Computed values

InGaZnO4 in the amorphous state, Ga atom (bonded to 4 O at 1.82 to 1.88 Å), defect-free quenched configuration #4 by LAK on r²SCAN geometries (remark: such values missed their lab check; a learned potential made the glass) → ⁷¹Ga QCC (C_Q) 16.2 MHz